{"compound": "orthorhombic Ni3 Pd2 Ta1", "space_group": "Cmmm", "method": "r²SCAN", "nearest-neighbour bond length d(Ni–Pd) [Å]": 2.59, "nearest-neighbour bond length d(Ta–Ni) [Å]": 2.59}